At the DD-PBE0 on HSE06 geometries level, the Nb_Hf-Y_Hf complex in monoclinic hafnium oxide (charge -1, spin 1/2, about C1 symmetry, nucleus: O with 1 Hf at 2.01 Å, 1 Nb at 2.02 Å and 1 Y at 2.27 Å, 2.02 Å from the atom with the most spin) shows a Fermi contact hyperfine coupling a_iso of ¹⁷O of 3.20 MHz, a ¹⁷O dipolar hyperfine coupling T (A∥ = a_iso + 2T) of -4.93 MHz, a ¹⁷O quadrupolar coupling constant C_Q of -1.90 MHz and a site spin magnetisation (Voronoi-cell integration) of 0.040 electrons.
At the PBEsol on HSE06 geometries level, the Mg_Al-Zn_Al complex in alpha-alumina (R-3c) (charge 0, spin 1, about C1 symmetry, nucleus: O with 2 Al at 1.84 to 1.94 Å, 1 Zn at 1.93 Å and 1 Mg at 2.06 Å, 2.92 Å from the atom with the most spin) shows a Fermi contact hyperfine coupling a_iso of ¹⁷O of -6.97 MHz, a ¹⁷O dipolar hyperfine coupling T (A∥ = a_iso + 2T) of -20.0 MHz, a ¹⁷O quadrupolar coupling constant C_Q of -6.15 MHz and a site spin magnetisation (Voronoi-cell integration) of 0.253 electrons.